First-principles data

HSE predicts that WSiGe [P3212] has a calculated bandgap of 0.38 eV. PBE+D3(BJ) predicts that a 2D sheet of InSb3Se2Te4 [Pm] (2-layer) (remark: doubtful: the gap is so narrow that the bands may be crossed or inverted) has a calculated bandgap of 0.05 eV. GGA-PBEsol predicts that ordered Hf0.5Ti0.5NbSi2 [R3m] has a near-Fermi-level density of states (DOS, window half-width ≈ 0.4 eV) of 0.547 states/eV per atom. r²SCAN gives a Zr_{Hf} center in HfMoCN [P3m1] (1/9 substitution) a substitutional energy of 0.04 eV. PBEsol+D3(BJ) predicts that the (100) surface of AgAl [P2/m] (13.5 Å film) (remark: doubtful: it includes the strain energy of another functional's geometry) has a surface energy of 1.61 J/m². r²SCAN gives an eta2-AlCu(100) slab (10.9 Å thick film) a surface energy of 1.71 J/m². r²SCAN predicts that ordered Ge0.5Si2.5N4 [Pm] has a lattice constant a of 7.660 Å, a cell parameter along the b axis of 2.934 Å and a length of lattice vector c of 7.684 Å. PET-OMat-S (machine-learned potential) predicts that an Al_{Sn} center in SnSb2Se2Te2 [R3m] (1/4 substitution) (remark: doubtful: it includes the strain energy of another functional's geometry) has a substitutional energy of -0.15 eV. GGA-PBEsol gives a Ge6SiC(11-20) slab [P3m1] (9.5 Å thick film) a mean NN distance of 2.241 Å, a slab thickness between the outermost nuclei of 8.805 Å and a minimum interatomic distance of 1.878 Å. LDA gives a sheet of W2SSe3 [C2/m] (2 layers) an IP of 5.50 eV. GGA-PBEsol predicts that a (10-10) film of InSb (about 12 Å thick, with As for the outermost Sb) has an E_vac − E_CBM of 4.31 eV. PBE+D3(BJ) gives a 2D sheet of Hf2ZrS5Te [Cm] (2-layer) a mean NN distance of 2.567 Å, a z_max − z_min of the atomic positions of 9.441 Å and a mean layer spacing of 6.071 Å. GGA-PBE predicts that a N_{O} center (site 2 of 3) in Al2O3 (aluminum(III) oxide) [R3m] (biaxial ε_∥ = -2% on (0001), 4.76% N) has a net spin magnetic moment per cell of 0.998 μ_B and a maximum spin magnetic moment on a single atom of 0.512 μ_B. PBE+D3(BJ) gives a neutral V_{Al} center (site 3 of 3) in ordered ZnIn0.5Al1.5O4 [P1] (28-atom simulation cell, with respect to the elemental phases) (remark: doubtful: it includes the strain energy of another functional's geometry) a defect formation energy of 11.47 eV. GGA-PBE predicts that a 2D sheet of MoTe4Br has an IP of 5.01 eV. GGA-PBE predicts that an α-titanium(11-20) slab [P63/mmc] (10.3 Å thick film) (remark: doubtful) has a near-Fermi-level density of states (DOS, window half-width ≈ 0.2 eV) of 1.168 states/eV per atom. PW91 predicts that ordered In0.5Ga0.5N [P4/mmm] (remark: doubtful) has a near-Fermi-level density of states (DOS, window half-width ≈ 0.4 eV) of 0.090 states/eV per atom. Experimentally, In2O3 (Ia-3) has an ionisation energy of 8.15 eV. GGA-PBEsol predicts that the (0001) surface of corundum-type In2O3 [R-3c] (4.9 Å film) has an IP of 5.61 eV. GGA-PBE predicts that a ferroelectric lithium metatantalate(11-20) slab (10.4 Å thick film) has an IP of 6.66 eV. AM05 gives SnGeSi4 [Cm] (remark: doubtful: the gap is so narrow that the bands may be inverted) an effective mass of electrons of 0.26 m0. GGA-PBEsol gives an ordered In0.75Ga0.25Te0.5Se0.5(100) slab [C2] (12.2 Å thick film) (remark: doubtful: the cells may differ in a second way, such as a distortion that only some of them made, so their differences needn't come from the stated change) a surface energy of 0.17 J/m². LDA gives a Ga_{Zn} center (site 1 of 2) in MgZn2S3 [P3m1] (+1% equibiaxial strain in (0001) ∥ cubic {111}, replacing 1 in every 8) (remark: doubtful) an average of the 4 shortest interatomic distances from the doping site of 2.423 Å. PBE+D3(BJ) gives a Cl_{S} center in NbWS2Se2 [P-6m2] (1/8 substitution) a near-Fermi-level density of states (DOS, window half-width ≈ 0.4 eV) of 0.470 states/eV per atom. GGA-PBEsol predicts that the (001) surface of FeCo3 [C2/c] (4.0 Å film) has a surface energy of 2.51 J/m².